Simulation summary

GAM predicts that the (112̄0) Ge₃Sn surface (space group R3̄, #148) (slab thickness = 15.5 Å) (remark: doubtful: it includes the strain energy of another functional's geometry) has a specific surface energy of 0.44 J/m2. r2SCAN predicts that the (110) surface of La8PtAu2 (space group C2/m) (15.0 Å film) has a specific surface energy of 0.85 J/m2.